Calculated properties

| compound | symmetry | case | method | remark | DOS near EF (about ±0.4 eV) [states/eV per atom] |
|---|---|---|---|---|---|
| tantalum niobium copper silicide TaNb4Cu4Si4 | I4/m | silver dopant on a copper site, substituted fraction x = 1/8 | LDA (VWN) | - | 0.339 |
| Nb6Zn7 | R-3m | Ta substituting for Nb (15-fold site), 1 in 24 | r2SCAN | - | 0.601 |
| Ta4NbCN4 | P3m1 | - | optB88-vdW | - | 0.315 |
| tantalum tungsten vanadium sulfide Ta2WVS8 | Imm2 | neutral vacant sulfur site (site 2 of 4), supercell of 24 atoms | LDA | - | 0.541 |
| cobalt zirconium silicide Co2ZrSi2 | I4/mmm | - | HSE06 | - | 0.297 |
| LaInAl | P31m | neutral Al interstitial, 27-atom cell | HISS | doubtful: the cells may differ in a second way, such as a distortion that only some of them made, so their differences needn't come from the stated change | 0.328 |
| MgPd9Cu2 intermetallic | P4/mmm | - | MS1 | - | 0.856 |
| Ba4Au3Al | Pmm2 | neutral Ba vacancy (site 4 of 4), 32-atom cell | PBEsol | - | 0.742 |
| ZrCoGa2 intermetallic | Cmcm | neutral gallium-on-cobalt antisite defect, supercell of 32 atoms | HISS | - | 0.223 |
| tantalum gallium aluminum carbide Ta4GaAlC2 | P-6m2 | - | HISS | - | 0.263 |
| Hf4TaSSe9 | P1 | neutral Hf vacancy (site 2 of 4), 30-atom cell | HSE06+D3(BJ) | doubtful: the cell, or its vacuum, may be too small for this result | 0.048 |
| Pt3Cu4 intermetallic | R3 | zinc dopant on a platinum site, 16.7% Zn substitution | SCAN+rVV10 | - | 0.432 |